DFT results

Within MACE-MPA-0 (machine-learned potential), a neutral Ta-site vacancy in Ta6CN2 (P-31m) (27-atom supercell, referenced to the pure elements) is found to have an energy of formation of 3.0 eV. A neutral In-site vacancy (3-fold site) in In2NAs (R3m) (52-atom supercell, referenced to the pure elements) was studied in SevenNet-l3i5 (machine-learned potential), where its energy of formation equals 2.0 eV. Within PET-OMat-S (machine-learned potential), a neutral S-site vacancy in wurtzite CdS (P63mc) (36-atom cell, Cd-rich growth conditions) is found to have an energy of formation of 1.4 eV. A neutral Se-site vacancy (7-fold site) in K6MnSe4 (P63mc) (44-atom supercell, referenced to the pure elements) was studied in DFT (PBE) (remark: doubtful: it includes the strain energy of another functional's geometry), where its energy of formation equals 4.1 eV.